{"compound": "N dangling bond back-bonded to two Si with H added, near the interface of Si₃N₄ with the polar faces of GaN", "system": "depth 2.5 Å in a-Si₃N₄ from interface 2 with the N face (000-1) of GaN", "method": "HSE", "remark": "one site in one model; a lower structure may be missing; a form with H as a separate proton is probably lower; not checked against measurements", "H binding energy at fixed charge state q = 0 (free-atom reference, positive = bound) [eV]": 4.20, "binding energy with respect to free atomic hydrogen (positive if favorable) for a Fermi level at the GaN valence band edge [eV]": 2.28}
{"compound": "bare Ru(0001) slab", "system": "Si atom (bonded to 2 C and 2 Cl) of intact adsorbed SiMe2Cl2, adsorption density 0.99 nm⁻²", "method": "PBEsol ΔSCF on r2SCAN+rVV10 geometries", "remark": "not checked against measurements; at best metastable, as a reacted form is lower", "core-level Si 2p3/2 binding-energy shift (relative to Si bonded to 2 C and 2 Cl in gaseous SiMe2Cl2, after adding the adsorbate-free surface's work function) [eV]": -0.75}
{"compound": "gas-phase reaction Sn(CH₃O)₂Cl₂ + CH₃OH → Sn(CH₃O)₃Cl + HCl", "method": "transition-state theory with Eckart tunneling on PBE0-D3(BJ)//ωB97X-D3(BJ)", "remark": "the same calculation in ωB97M-V missed its lab check on rates", "log10(k∞/cm³ molecule⁻¹ s⁻¹) at 100 °C": -20.3, "log10(k∞/cm³ molecule⁻¹ s⁻¹) at 200 °C": -19.1, "log10(k∞/cm³ molecule⁻¹ s⁻¹) at 300 °C": -18.3, "log10(k∞/cm³ molecule⁻¹ s⁻¹) at 400 °C": -17.7}
{"compound": "baddeleyite (zirconia)", "system": "Ta_Zr–Y_Zr pair, charge +1, spin 1/2, about C1 symmetry, nucleus: Y with 7 O at 2.18 to 2.36 Å, part of the defect, 2.36 Å from the atom with the most spin", "method": "DD-PBE0 on HSE06 geometries", "remark": "the isotropic part lacks core polarization", "isotropic HFCC of ⁸⁹Y [MHz]": 3.22, "axial component b of the ⁸⁹Y hyperfine tensor (where A∥ = a + 2b) [MHz]": 0.11}
{"compound": "amorphous InGaZnO_x (In/Ga/Zn molar ratio 10/1/1)", "system": "O atom (bonded to 3 In; 3.61 Å from the defect) at an O vacancy (charge 0; the missing O was bonded to 3 In; nearest metals In at 2.1 Å, In at 2.2 Å, In at 2.8 Å, In at 3.6 Å and In at 3.6 Å)", "method": "r²SCAN", "remark": "such values missed their lab check; a learned potential made the glass; it may ionize in a larger cell; includes a lasting rearrangement of the glass", "C_Q(¹⁷O) [MHz]": 5.00, "electric-field-gradient (EFG) asymmetry η": 0.58}
{"compound": "tetragonal CNTi₂", "space_group": "I4₁/amd, tetragonal", "system": "vacancy-mediated Li diffusion, ordered compound, not a random alloy, X_Ti–V_Ti pair (X = migrating atom)", "method": "PBEsol on r2SCAN geometries", "remark": "not checked against measurements", "solute–vacancy binding energy (positive = attractive) [eV]": -0.12}
{"compound": "amorphous In-Ga oxide (In:Ga = 2:1)", "system": "O atom (bonded to 2 In and 1 Ga; 2.59 Å from the defect) at an O vacancy holding one H (charge -1; as H on metal; the missing O was bonded to 1 In and 2 Ga; nearest metals In at 1.7 Å, Ga at 1.9 Å, Ga at 2.4 Å, In at 3.2 Å and Ga at 3.4 Å)", "method": "HSE06 on r2SCAN geometries", "remark": "such values missed their lab check; a learned potential made the glass; it may ionize in a larger cell; metals trap two of the electrons, and in HSE06 such forms are almost never as stable as charge +1", "C_Q(¹⁷O) [MHz]": 5.32}
{"compound": "amorphous-phase Hf₂Si₂O₅N₂", "system": "one N2 molecule, at one cell's bottleneck, in a ring of 1 Hf, 5 Si, 4 N and 2 O atoms, centred 2.15 Å from the nearest atom of the undisturbed glass, closest contact N to O 2.32 Å", "method": "r2SCAN on r2SCAN+rVV10 geometries", "remark": "not checked against measurements; a learned potential made the glass; for the intact gas, which may also react with the glass", "activation energy of permeability (peak of the lowest-barrier path across the glass, gas-phase reference) [eV]": 2.85, "activation energy for diffusion, from the most stable site to the top of the easiest path through the glass [eV]": 2.25}
{"compound": "amorphous SiO₂ surface bearing 4.1 OH per square nanometre", "system": "etch step (*O)3Si(OH) + HCl(g) + H2O(g) → (*O)3SiCl + H2O(g) + H2O(g) (HCl replacing OH, with H2O as the proton's relay), Si site, starting Si-O bonds (Å): 1.59, 1.61, 1.64, 1.65, cell 1.45 nm²", "method": "transition-state theory on RPBE//r2SCAN+rVV10", "remark": "r2SCAN+rVV10 missed its lab check on barriers; a higher saddle may lie on the way; one patch of a glass that a learned potential made; one site of one small amorphous model; the saddle covers only a later part of the step; the surface is metastable, as it has a lower form", "log10 of the rate constant (s⁻¹) from the adsorbed state at 25 °C": -9.5, "log10 of the rate constant (s⁻¹) from the adsorbed state at 250 °C": -0.2, "log10 of the rate constant (s⁻¹) from the adsorbed state at 600 °C": 4.7}
{"compound": "CoCp2 adsorbed on GaN(0001), with NH2 on three in four of the top Ga atoms and NH3 on the rest", "system": "coverage 0.95 per nm², intact", "method": "r2SCAN+rVV10", "remark": "not checked against measurements; the slab has an unscreened polarization field", "adsorption energy (negative if bound) [eV]": -0.53}
{"compound": "near-interfacial V_O defect containing 2 added H atoms, a-SiO₂ on a-InGaZnO₄", "system": "5.6 Å deep in a-SiO₂, measured from interface 2", "method": "HSE", "remark": "one site in one model; the passivant doesn't stay bonded at the defect; includes a wider rearrangement of the stack; an unsure charge correction; its depth differs with its charge; not checked against measurements", "−ΔE for the capture of 2 free H atoms, EF at the VBM of a-InGaZnO₄ [eV]": 11.02, "passivation energy gain relative to 2 free H atoms (positive = bound), for a midgap Fermi level in a-InGaZnO₄ [eV]": 8.40, "binding energy of 2 H relative to free atoms (positive = bound), with the Fermi level at the conduction band minimum of amorphous InGaZnO₄ [eV]": 5.14}
{"compound": "Mn/Pd(100) (single adatom)", "method": "transition-state theory on r2SCAN+rVV10 with PBEsol's prefactor", "remark": "this method missed its lab check on barriers; the slab's magnetism may be an artefact; the prefactor is assumed, and may be tenfold off", "kex per path, adatom ↔ surface atom (T = 25 °C) [s⁻¹]": 0.0041, "kex per path, adatom ↔ surface atom (T = 100 °C) [s⁻¹]": 4.1, "kex per path, adatom ↔ surface atom (T = 250 °C) [s⁻¹]": 11000, "kex per path, adatom ↔ surface atom (T = 400 °C) [s⁻¹]": 890000}